DFT results

chlorinated ($\bar{1}$11) surface of monoclinic HfO$_{2}$ with terminal and bridging Cl coverages of 2.3 and 6.9 nm⁻², respectively, reaction Cl* + RuO4 → RuO4Cl* (bound by one of its O in the place of that Cl), surface cell area 1.31 nm², p = 10 Pa by transition-state theory on rev-vdW-DF2//r²SCAN+rVV10 (remark: this method missed its lab check on sticking probabilities; includes the strain of a crowded layer; the product can fall back, so it assumes a further step that takes 1 s) -> log10 of the net rate per site in s⁻¹ at 150 °C, ignoring competing reactions -20.8, log10 of the net rate per site in s⁻¹ at 250 °C, ignoring competing reactions -19.2, log10 of the net rate per site in s⁻¹ at 350 °C, ignoring competing reactions -18.0, log10 of the net rate per site in s⁻¹ at 450 °C, ignoring competing reactions -17.2